DFT results

- surface reaction CF3C(O)O_ads → CF2C(O)O_ads + F_ads on single-crystal Ir(111): harmonic transition-state theory on rev-vdW-DF2 (remark: this method missed its lab check on barriers; the barrier may be too low, as DFT didn't follow the whole path) log10 of the forward rate constant in s⁻¹ (200 °C) -2.0, log10 of the forward rate constant in s⁻¹ (300 °C) 0.7, log10 of the forward rate constant in s⁻¹ (400 °C) 2.5, log10 of the backward rate constant in s⁻¹ (300 °C, per site at unit coverages) 4.3
- surface reaction CH2CHC(O)CHCHCHC_ads → CH2CHC(O)CHCCHC_ads + H_ads on single-crystal Ni(111): harmonic transition-state theory on rev-vdW-DF2 (remark: this method missed its lab check on barriers; close to its periodic image, so may depend on the cell's size) log10 of the forward rate constant in s⁻¹ (200 °C) 6.3, log10 of the forward rate constant in s⁻¹ (300 °C) 7.5, log10 of the forward rate constant in s⁻¹ (400 °C) 8.4
- the reaction Rh(acac)(CO)2* + H* → Rh(CO)2* + Hacac* on Rh(111) precovered with 5.1 H per nm², 1.57 nm² cell, Hacac: acetylacetone (enol), acac: acetylacetonate: harmonic transition-state theory on rev-vdW-DF2 (remark: this method missed its lab check on clean surfaces' barriers; the barrier may be too low, as DFT didn't follow the whole path; DFT didn't follow the whole path; may be too fast, as any rise to the separated fragments isn't counted) log10 of the forward rate constant in s⁻¹ (200 °C, per site at unit coverages) -1.9, log10 of the forward rate constant in s⁻¹ (300 °C, per site at unit coverages) 0.7, log10 of the forward rate constant in s⁻¹ (400 °C, per site at unit coverages) 2.6
- reaction of adsorbed MoO2Br2 with adsorbed Si(CH3)3 to form adsorbed MoO2Br and SiBr(CH3)3 on Mo(110): harmonic transition-state theory on rev-vdW-DF2 (remark: this method missed its lab check on barriers; the saddle is only one stage's, and another may be higher; DFT didn't follow the whole path) log10 of the forward rate constant in s⁻¹ (200 °C, per site at unit coverages) -11.2, log10 of the forward rate constant in s⁻¹ (300 °C, per site at unit coverages) -6.8, log10 of the forward rate constant in s⁻¹ (400 °C, per site at unit coverages) -3.6, log10 of the backward rate constant in s⁻¹ (300 °C, per site at unit coverages) 5.5
- hydrogen loss from adsorbed H2O (H2O* → OH* + H*) on the Mo/Si-terminated (110) slab of tetragonal MoSi2: harmonic transition-state theory on rev-vdW-DF2 (remark: this method missed its lab check on barriers) log10 of the forward rate constant in s⁻¹ (200 °C) 3.5, log10 of the forward rate constant in s⁻¹ (300 °C) 5.0, log10 of the forward rate constant in s⁻¹ (400 °C) 6.1, log10 of the backward rate constant in s⁻¹ (300 °C, per site at unit coverages) 1.6, log10 of the reaction probability per collision from the gas (300 °C) -4.2
- conversion of adsorbed CH3CHC(O)CHCCHC and adsorbed oxygen into adsorbed CH2CHC(O)CHCCHC and adsorbed OH on Ru(0001): harmonic transition-state theory on RPBE//rev-vdW-DF2 log10 of the forward rate constant in s⁻¹ (200 °C, per site at unit coverages) -1.2, log10 of the forward rate constant in s⁻¹ (300 °C, per site at unit coverages) 1.3, log10 of the forward rate constant in s⁻¹ (400 °C, per site at unit coverages) 3.0, log10 of the backward rate constant in s⁻¹ (300 °C, per site at unit coverages) 3.6
- breakup of surface-bound CH3Cl into surface-bound CH3 and Cl fragments on (021)-oriented, Si-terminated C49 TiSi2 (crystal axes chosen so that a < c < b): harmonic transition-state theory on r²SCAN+rVV10//rev-vdW-DF2 (remark: the same calculation in rev-vdW-DF2 missed its lab check on barriers) log10 of the forward rate constant in s⁻¹ (200 °C) 9.6, log10 of the forward rate constant in s⁻¹ (300 °C) 10.1, log10 of the forward rate constant in s⁻¹ (400 °C) 10.5, log10 of the backward rate constant in s⁻¹ (300 °C, per site at unit coverages) -10.7, log10 of the reaction probability per collision from the gas (300 °C) -1.9
- reaction ZrCl2* + H* → ZrCl* + HCl* on Si-terminated ZrSi2(021) (axes c < a < b): harmonic transition-state theory on RPBE//rev-vdW-DF2 log10 of the forward rate constant in s⁻¹ (200 °C, per site at unit coverages) -5.9, log10 of the forward rate constant in s⁻¹ (300 °C, per site at unit coverages) -2.3, log10 of the forward rate constant in s⁻¹ (400 °C, per site at unit coverages) 0.2, log10 of the backward rate constant in s⁻¹ (300 °C, per site at unit coverages) 13.1
- *SiBrI3 → *SiI3 + *Br on TaSi2(10-12) (Si-terminated): harmonic transition-state theory on rev-vdW-DF2 (remark: this method missed its lab check on barriers; further bonds break past the saddle) log10 of the forward rate constant in s⁻¹ (200 °C) 11.6, log10 of the forward rate constant in s⁻¹ (300 °C) 11.7, log10 of the forward rate constant in s⁻¹ (400 °C) 11.8, log10 of the backward rate constant in s⁻¹ (300 °C, per site at unit coverages) -1.6, log10 of the reaction probability per collision from the gas (300 °C) -0.1
- reaction Al(CH3)3F* → Al(CH3)3* + F* on Al-terminated RuAl(100) precovered with 16.7 F per nm², 1.07 nm² cell: harmonic transition-state theory on optB88-vdW//rev-vdW-DF2 (remark: the same calculation in rev-vdW-DF2 missed its lab check on clean surfaces' barriers; the surface itself rearranges; an adsorbed state may be short-lived; the barrier may be far too high, as the path may not begin at the reactant's lowest pose; the saddle has no imaginary mode on a rigid slab; the layer rearranges into a higher form than its reference, and a lower one may exist; the search may have missed a lower arrangement of the layer) log10 of the forward rate constant in s⁻¹ (200 °C) 5.2, log10 of the forward rate constant in s⁻¹ (300 °C) 6.4, log10 of the forward rate constant in s⁻¹ (400 °C) 7.2, log10 of the backward rate constant in s⁻¹ (300 °C, per site at unit coverages) 7.1
- the reaction SiH2Br* → SiH2* + Br* on Si-terminated Mo3Si(110): harmonic transition-state theory on r²SCAN+rVV10//rev-vdW-DF2 (remark: the same calculation in rev-vdW-DF2 missed its lab check on barriers) log10 of the forward rate constant in s⁻¹ (200 °C) 12.1, log10 of the forward rate constant in s⁻¹ (300 °C) 12.2, log10 of the forward rate constant in s⁻¹ (400 °C) 12.2, log10 of the backward rate constant in s⁻¹ (300 °C, per site at unit coverages) 10.1
- surface reaction SiBr(CH3)3_ads → Si(CH3)3_ads + Br_ads on single-crystal W(110): harmonic transition-state theory on RPBE//rev-vdW-DF2 log10 of the forward rate constant in s⁻¹ (200 °C) 6.3, log10 of the forward rate constant in s⁻¹ (300 °C) 7.4, log10 of the forward rate constant in s⁻¹ (400 °C) 8.1, log10 of the backward rate constant in s⁻¹ (300 °C, per site at unit coverages) -0.6, log10 of the reaction probability per collision from the gas (300 °C) -9.9
- the reaction SiHF* → SiF* + H* on Si-terminated tetragonal WSi2(112): harmonic transition-state theory on optB88-vdW//rev-vdW-DF2 (remark: the same calculation in rev-vdW-DF2 missed its lab check on barriers; the surface itself rearranges; the barrier may be too low, as DFT didn't follow the whole path) log10 of the forward rate constant in s⁻¹ (200 °C) 5.8, log10 of the forward rate constant in s⁻¹ (300 °C) 7.0, log10 of the forward rate constant in s⁻¹ (400 °C) 7.8, log10 of the backward rate constant in s⁻¹ (300 °C, per site at unit coverages) 6.8
- decomposition of chemisorbed or physisorbed CH3NC to surface-bound CH2NC and H on Al/Ir-terminated IrAl(110): harmonic transition-state theory on RPBE//rev-vdW-DF2 log10 of the forward rate constant in s⁻¹ (200 °C) -2.4, log10 of the forward rate constant in s⁻¹ (300 °C) 0.0, log10 of the forward rate constant in s⁻¹ (400 °C) 1.7, log10 of the backward rate constant in s⁻¹ (300 °C, per site at unit coverages) 7.1
- elementary step Ta(CH3O)2* + * → Ta(CH3O)* + CH3O* on Al-terminated Al3Ta(110): harmonic transition-state theory on r²SCAN+rVV10//rev-vdW-DF2 (remark: the same calculation in rev-vdW-DF2 missed its lab check on barriers; the saddle has no imaginary mode on a rigid slab; an earlier saddle may be higher) log10 of the forward rate constant in s⁻¹ (200 °C) 4.6, log10 of the forward rate constant in s⁻¹ (300 °C) 6.0, log10 of the forward rate constant in s⁻¹ (400 °C) 7.0, log10 of the backward rate constant in s⁻¹ (300 °C, per site at unit coverages) 7.6
- surface reaction SiCl2N(C(CH3)(NCH3))(CH3)(ads) → SiClN(C(CH3)(NCH3))(CH3)(ads) + Cl(ads) on NiSi2(111) with Si termination: harmonic transition-state theory on RPBE//rev-vdW-DF2 log10 of the forward rate constant in s⁻¹ (200 °C) 7.2, log10 of the forward rate constant in s⁻¹ (300 °C) 8.1, log10 of the forward rate constant in s⁻¹ (400 °C) 8.8, log10 of the backward rate constant in s⁻¹ (300 °C, per site at unit coverages) 5.6
- CH2CCH* → CH2C* + CH* on Al-terminated θ-CuAl2(001): harmonic transition-state theory on RPBE//rev-vdW-DF2 log10 of the forward rate constant in s⁻¹ (200 °C) -4.0, log10 of the forward rate constant in s⁻¹ (300 °C) -0.8, log10 of the forward rate constant in s⁻¹ (400 °C) 1.4, log10 of the backward rate constant in s⁻¹ (300 °C, per site at unit coverages) -1.1
- the reaction Al(CH3)I* → Al(CH3)* + I* on Al/Sc-terminated Al3Sc(111): harmonic transition-state theory on optB88-vdW//rev-vdW-DF2 (remark: the same calculation in rev-vdW-DF2 missed its lab check on barriers) log10 of the forward rate constant in s⁻¹ (200 °C) 11.9, log10 of the forward rate constant in s⁻¹ (300 °C) 12.0, log10 of the forward rate constant in s⁻¹ (400 °C) 12.1, log10 of the backward rate constant in s⁻¹ (300 °C, per site at unit coverages) 10.7
- elementary step CHCHCH* → C2H2* + CH* on TiN(100) with mixed N/Ti termination: harmonic transition-state theory on optB88-vdW//rev-vdW-DF2 (remark: the same calculation in rev-vdW-DF2 missed its lab check on barriers) log10 of the forward rate constant in s⁻¹ (200 °C) -8.7, log10 of the forward rate constant in s⁻¹ (300 °C) -5.1, log10 of the forward rate constant in s⁻¹ (400 °C) -2.6, log10 of the backward rate constant in s⁻¹ (300 °C, per site at unit coverages) 9.6
- reaction AlH(Cp)* → AlH* + (Cp)* on Al-terminated Al3Ti(110): harmonic transition-state theory on optB88-vdW//rev-vdW-DF2 (remark: the same calculation in rev-vdW-DF2 missed its lab check on barriers; the saddle has no imaginary mode on a rigid slab) log10 of the forward rate constant in s⁻¹ (200 °C) 6.5, log10 of the forward rate constant in s⁻¹ (300 °C) 7.7, log10 of the forward rate constant in s⁻¹ (400 °C) 8.5, log10 of the backward rate constant in s⁻¹ (300 °C, per site at unit coverages) 10.0
- reaction Ni(iPr-amd)* → Ni(CH3CH(CH2)NC(CH3)NCH(CH3)CH3)* + H* on Al/Ni-terminated NiAl(110), iPr-amd: N,N'-diisopropylacetamidinate: harmonic transition-state theory on optB88-vdW//rev-vdW-DF2 (remark: the same calculation in rev-vdW-DF2 missed its lab check on barriers; the barrier may be too low, as DFT didn't follow the whole path) log10 of the forward rate constant in s⁻¹ (200 °C) 5.1, log10 of the forward rate constant in s⁻¹ (300 °C) 6.5, log10 of the forward rate constant in s⁻¹ (400 °C) 7.4, log10 of the backward rate constant in s⁻¹ (300 °C, per site at unit coverages) 11.2
- the reaction BC* → B* + C* on Si-terminated PtSi(011) (axes b < a < c): harmonic transition-state theory on optB88-vdW//rev-vdW-DF2 (remark: the same calculation in rev-vdW-DF2 missed its lab check on barriers; the surface itself rearranges; a much lower path may exist) log10 of the forward rate constant in s⁻¹ (200 °C) -9.8, log10 of the forward rate constant in s⁻¹ (300 °C) -5.8, log10 of the forward rate constant in s⁻¹ (400 °C) -3.0, log10 of the backward rate constant in s⁻¹ (300 °C, per site at unit coverages) 7.3